Simulation summary

1. SrB$_2$MnO$_6$ (R$\bar{3}$), neutral B on the Mn site, 40-atom cell, μ$_i$ = μ$_i$(pure element): DFT-HSE06 (remark: doubtful: it includes the strain energy of another functional's geometry) formation energy 2.70 eV
2. TaW$_5$ (C2/m), neutral W vacancy (site 3 of 3), 36 atoms per supercell: DFT-r2SCAN mean radial shift ⟨Δr⟩ of the defect's first neighbours (negative if inward) -0.046 angstrom, max. displacement of host atoms 0.075 angstrom
3. Ba$_2$LaAu (P4mm), (110) surface, thickness t = 11.1 Å: DFT-r2SCAN mean nearest-neighbor separation 3.407 angstrom, vertical distance between the film's topmost and bottommost nuclei 9.429 angstrom, shortest interatomic distance 2.964 angstrom
4. In$_3$Au$_4$Sb$_3$Bi$_2$ (Cm), neutral Au vacancy (next to 3 Bi and 5 Sb), 36 atoms per supercell: DFT-PBEsol mean radial shift ⟨Δr⟩ of the defect's first neighbours (negative if inward) -0.155 angstrom, max. displacement of host atoms 0.237 angstrom
5. MgZrRhNi (F$\bar{4}$3m), neutral Zr on the Mg site, 32 atoms per supercell: MS0 electronic DOS in a window of about ±0.4 eV centered on the Fermi energy 0.663 states/eV per atom
6. NbWSe3Te (P3m1), Sb substituting for Te (site 2 of 2), 1 in 6: DFT (LDA) (remark: doubtful: it includes the strain energy of another functional's geometry) substitution energy 1.11 eV
7. Sc$_7$Rh$_2$Se$_2$, thin (010)-oriented layer, thickness: approx. 14 Å, indexing: ordered cell: DFT-r2SCAN work function Φ 3.79 eV
8. anatase TiO2 (I41/amd), Nb substituting for Ti, under -1% of biaxial strain in the (001) plane, 25% Nb: DFT-PBEsol (remark: doubtful) M$_{tot}$ per cell 0.325 μ_B, maximum local spin moment 0.121 μ_B
9. TiV$_2$WN$_2$ (Imm2), (010) surface, thickness t = 6.3 Å: r2SCAN+SOC work function Φ 3.88 eV
10. Sb$_2$STe$_2$ (R$\bar{3}$m), freestanding sheet, 1-layer-thick film: DFT (LDA) ionization energy 5.11 eV
11. orthorhombic Mo$_2$C: optPBE-vdW electronic DOS in a window of about ±0.4 eV centered on the Fermi energy 0.601 states/eV per atom
12. ordered HgAl$_{1.5}$Ga$_{0.5}$Se$_2$ (Cm): DFT-PBEsol (remark: doubtful) electron effective mass m* 0.26 m_0
13. Ir$_3$S$_2$ (R32): PET-OMAD-S (machine-learned potential) average volume per atom 15.7 Å³/atom
14. NbMoN2 (P63/mmc), (11-20) surface, 4.3 Å film: DFT-r2SCAN E$_{surf}$ 2.86 J/m^2
15. half-Heusler HoNiBi: DFT-r2SCAN electronic DOS in a window of about ±0.2 eV centered on the Fermi energy 2.603 states/eV per atom, average v$_F$ 0.765 10⁵ m/s, spin polarisation in the vicinity of the Fermi level -86.20 %, maximum local spin moment 3.616 μ_B
16. RbSnCl$_2$I (P2$_1$/m), (110) surface, thickness t = 9.2 Å: PBEsol+D3(BJ) theoretical VBM–CBM gap 3.18 eV
17. In3GaN4 (P3m1), O substituting for N (site 2 of 4), 1 in 16: DFT-r2SCAN a-axis length 3.465 angstrom, cell parameter along the c axis 11.31 angstrom, avg. dopant–NN distance (4 neighbors) 2.204 angstrom, volume change per atom 0.744 %
18. La3Pd, (100) film, about 7 Å thick: DFT-PBEsol electronic DOS in a window of about ±0.2 eV centered on the Fermi energy 1.289 states/eV per atom
19. GeAs$_2$, neutral Ge on the As site (site 4 of 4) in a sheet, 48 atoms per supercell: r2SCAN+D3(BJ)-ATM EA 4.80 eV
20. CeSn (P63/mmc): DFT-PBEsol electronic DOS in a window of about ±0.2 eV centered on the Fermi energy 3.667 states/eV per atom, average v$_F$ 0.636 10⁵ m/s
21. MgCoGa2 (P21/c), (010) surface, 7.1 Å film: DFT (LDA) (remark: doubtful: the average over energy may be far from the value at the Fermi level itself, and can even change the other way) electronic DOS in a window of about ±0.2 eV centered on the Fermi energy 0.638 states/eV per atom
22. ordered Cd$_{0.625}$Hg$_{0.375}$Se$_{0.5}$Te$_{0.5}$ (Pm), substitutional As on the Te site (site 1 of 4), 1 out of 8: DFT-PBEsol substitution energy 1.38 eV
23. A15 W3Si (Pm-3n), Al substituting for Si, 1 in 8: DFT-PBEsol electronic DOS in a window of about ±0.4 eV centered on the Fermi energy 0.434 states/eV per atom
24. RhPdZnGa (F$\bar{4}$3m), (110) surface, thickness t = 8.5 Å: DFT-PBEsol work function Φ 4.94 eV